GGA-PBEsol gives the Y2NiRh (110) surface [Fm-3m, No. 225] (no spin) a work function of 3.36 eV. r²SCAN predicts that Mg3Hf5N8 [R-3m, No. 166] has a contrast of the reflectance between polarisations at 633 nm of 6 points, a mean ε2 of the transitions between bands from 800 to 2500 nm of 1.8, a mean absorption of a small sphere in water from 700 to 1350 nm of 33.5 μm² per μm³ and a mean absorption of a small sphere in water from 400 to 700 nm of 6.5 μm² per μm³. r2SCANh predicts that TaON (tantalum oxynitride) [Pca2_1, No. 29] has a formation energy of -2.14 eV per atom. GGA-PBEsol predicts that Cu4MgZnGe2O8 [P2/m, No. 10] has a volume of 10.9 Å³ per atom.